cubic AlLaO3 ((001) in-plane biaxial strain of +2%, no out-of-plane cell relaxation) was studied in PET-MAD-S 1.6 (machine-learned potential), where its strain energy equals 11.76 meV per atom and its average of the two in-plane principal stresses (tension taken as positive) equals 8.295 GPa.
Al4CuRu (P4/nmm, tetragonal) ((001) biaxial strain, ε = -2%) was studied in PET-OMat-S (machine-learned potential), where its strain energy equals 4.757 meV per atom and its average of the two in-plane principal stresses (tension taken as positive) equals -2.291 GPa.
Within PBEsol, Cd3MgZn2O6 (P31m) (-0.5% uniaxial strain along [11-20]) is found to have a strain energy of 0.089 meV per atom and a σ (uniaxial, tension positive) of -0.374 GPa.
HfMgSi2O7 (C2, monoclinic) ((010) biaxial strain, ε = -2.4%) was studied in PET-MAD-S 1.6 (machine-learned potential), where its strain energy equals 10.53 meV per atom and its average of the two in-plane principal stresses (tension taken as positive) equals -6.188 GPa.
Zn2SSe (P3m1, trigonal) ((0001) biaxial strain, ε = +1%) was studied in Stillinger-Weber (force field), where its strain energy equals 1.746 meV per atom and its average of the two in-plane principal stresses (tension taken as positive) equals 1.306 GPa.
RuRhCo2 (Cmmm) (+1.6% biaxial strain in the (001) plane) was studied in r2SCAN+rVV10 (remark: doubtful), where its strain energy equals 7.108 meV per atom and its average of the two in-plane principal stresses (tension taken as positive) equals 5.644 GPa.
Ge9Si (I-4m2, tetragonal) ((001) biaxial strain, ε = -2.4%) was studied in Tersoff (force field), where its strain energy equals 12.89 meV per atom and its average of the two in-plane principal stresses (tension taken as positive) equals -3.947 GPa.
alpha-SnSe (Pnma) (-2.4% biaxial strain in the (100) plane, other dimensions held) was studied in LDA, where its strain energy equals 10.31 meV per atom and its average of the two in-plane principal stresses (tension taken as positive) equals -2.729 GPa.
Within MACE-MPA-0 (machine-learned potential), NbTaN2 (Pmm2, orthorhombic) (applied [100]–[001] shear of +4.5%) is found to have a strain energy of 8.834 meV per atom and a τ of 5.722 GPa.
CrSi2 (P6422, hexagonal) ((0001) in-plane biaxial strain of -2.25%, no out-of-plane cell relaxation) was studied in SevenNet-0 (machine-learned potential), where its strain energy equals 17.24 meV per atom and its average of the two in-plane principal stresses (tension taken as positive) equals -11.13 GPa.
Within PET-OMAD-S (machine-learned potential), Sn8STe7 (Pmmm, orthorhombic) ((100) biaxial strain, ε = -3%) is found to have a strain energy of 14.73 meV per atom and an average of the two in-plane principal stresses (tension taken as positive) of -2.654 GPa.
Within PET-OMAD-S (machine-learned potential), C14 Cr2Ta ((11-20) in-plane biaxial strain of +2.4%, no out-of-plane cell relaxation) is found to have a strain energy of 19.56 meV per atom and an average of the two in-plane principal stresses (tension taken as positive) of 9.474 GPa.